r2SCAN+rVV10 gives SiF₂ on bare C54-phase TiSi₂(001) (adsorbed without dissociation, 0.64/nm²) (remark: the thin slab distorts; the surface is metastable, as it has a lower form; a bond of the surface opens) a shortest adsorbate Si–surface Si bond length of 2.28 Å, a shortest F_ads–Ti_surf bond distance of 2.14 Å and a largest Si-F bond length change upon adsorption of 0.126 Å. rev-vdW-DF2 gives SiOH on tetragonal WSi₂(112) with Si termination a shortest bond from adsorbate Si to surface Si of 2.34 Å, a smallest bond length between Si of the adsorbate and W of the surface of 2.64 Å, an O–H bond length in the adsorbate of 0.98 Å and an O–Si bond length in the adsorbate of 1.66 Å. rev-vdW-DF2 predicts that SiF₃ on tetragonal MoSi₂(112) with Si termination has a shortest bond from adsorbate Si to surface Si of 2.33 Å and a F–Si bond length in the adsorbate of 1.60 Å. rev-vdW-DF2 gives SiH₂Cl₂ surface species on a TaSi₂(101̄2) slab with silicon termination (remark: some starts fell apart, so it may be short-lived) a shortest bond from adsorbate Si to surface Si of 2.67 Å, a smallest bond length between Si of the adsorbate and Ta of the surface of 2.67 Å, a smallest bond length between H of the adsorbate and Ta of the surface of 1.90 Å, a maximum Cl-Si bond length within the adsorbate of 2.12 Å and a maximum Si-H bond length within the adsorbate of 1.71 Å.